optB88-vdW//rev-vdW-DF2 gives the reaction Ru(C2H4)* → Ru* + C2H4* on Ru(0001) (remark: the same calculation in rev-vdW-DF2 missed its lab check) an activation barrier from the adsorbed reactant of 0.51 eV.